[r²SCAN molecular dynamics] adsorbate-free W(100), one impact of a neutral 15 eV He atom, incident along the normal, on a line that passes 1.18 Å from W at the top and 1.37 Å from W 1.5 Å below the top, slab at 0 K, depths below the host's highest atom, negative above it (remark: one trajectory, not a mean): E_kin,slab(t = 16.3 fs) = 0.18 eV, E_kin,slab(t = 19.5 fs) = 0.27 eV, E_kin,slab(t = 29 fs) = 0.73 eV, E_kin,slab(t = 53.7 fs) = 3.29 eV, E_kin,slab(t = 118.7 fs) = 2.31 eV, E_kin,slab(t = 177.1 fs) = 2.89 eV
[r²SCAN molecular dynamics] adsorbate-free Pt(111), one impact of a neutral 6.8 eV Xe atom, incident at 30° from the normal, on a line that passes 0.68 Å from Pt at the top and 1.95 Å from Pt at the top, slab at 0 K, depths below the host's highest atom, negative above it (remark: one trajectory, not a mean): E_kin,slab(t = 1.3 fs) = 0.00 eV, E_kin,slab(t = 24 fs) = 0.00 eV, E_kin,slab(t = 44.4 fs) = 0.00 eV, E_kin,slab(t = 65 fs) = 0.01 eV, E_kin,slab(t = 87.3 fs) = 0.20 eV, E_kin,slab(t = 98 fs) = 1.14 eV
[r²SCAN molecular dynamics] bare (100) face of Si with tilted dimers in p(2×2) periodicity, one impact of a neutral 25 eV Cl atom, incident along the normal, aimed at a point 0.1 Å from the highest Si atom, on a line that passes 0.10 Å from Si at the top and 1.82 Å from Si 1.4 Å below the top, slab at 0 K, depths below the host's highest atom, negative above it (remark: one trajectory, not a mean): E_kin,slab(t = 0.8 fs) = 0.00 eV, E_kin,slab(t = 6.1 fs) = 0.00 eV, E_kin,slab(t = 11.3 fs) = 0.02 eV, E_kin,slab(t = 16.4 fs) = 0.05 eV, E_kin,slab(t = 22.2 fs) = 7.28 eV, E_kin,slab(t = 23.3 fs) = 13.09 eV